With r2SCAN+rVV10, we obtain for a free-standing (111) film of 5 cation layers cut from polar orthorhombic (Pca21) Hf0.5Zr0.5O2 (polar axis c, Hf and Zr in alternate planes, with 1 × (O added as a peroxide) on each face per 45 Å² cell) (remark: not checked against measurements) a ⟨M–O⟩ bond length of 2-coordinated O at the negative polar (P⁻) termination of 2.00 Å, a mean net atomic charge from Bader analysis for oxygen bonded to 2 cations on the face at the negative end of the polarisation of -1.27 e, a ⟨M–O⟩ bond length of 3-coordinated O at the negative polar (P⁻) termination of 2.14 Å, a mean net atomic charge from Bader analysis for oxygen bonded to 3 cations on the face at the negative end of the polarisation of -1.32 e, a ⟨M–O⟩ bond length of 4-coordinated O at the negative polar (P⁻) termination of 2.21 Å and a mean net atomic charge from Bader analysis for oxygen bonded to 4 cations on the face at the negative end of the polarisation of -1.33 e.
Calculations on a free-standing (210) slab of antipolar orthorhombic (Pbca) HfO2 with 7 cation layers (Miller indices referred to a 10.0 × 5.2 × 5.0 Å cell, clean surface) with r2SCAN+rVV10 (remark: not checked against measurements) yield an avg. O bond length (O CN = 2, higher-E_vac side) of 2.00 Å, a mean Bader charge qB of oxygen with 2 cation neighbours at the face where the vacuum level is higher of -1.27 e, an avg. O bond length (O CN = 3, higher-E_vac side) of 2.15 Å and a mean Bader charge qB of oxygen with 3 cation neighbours at the face where the vacuum level is higher of -1.32 e.